Compound & Case & Functional & Average low-frequency dielectric constant at constant strain & Lowest eigenvalue of the clamped static dielectric tensor & Intermediate principal low-frequency dielectric constant at constant strain, ionic plus electronic & Highest principal static k value at fixed strain \\
\hline
monoclinic HfO$_2$ (P21/c), 75% Zr on cation sites, with adjacent dopant planes stacked along the polar phase's c axis & stress-free, Zr24Hf8O64 cell & r2SCAN meta-GGA & 19.4 & 16.0 & 20.2 & 22.1 \\